First-principles data

reaction of aqueous SiF3(OH)(H2O) with HF to form SiF4(H2O)2 by DLPNO-CCSD(T)/CBS//B3LYP-D4 plus ωB97M-V/SMD solvation with no outer waters (remark: not checked against measurements, and ωB97M-V/SMD's mean absolute error on binding constants is 8.1 log units) => log Keq at 25 °C 3.9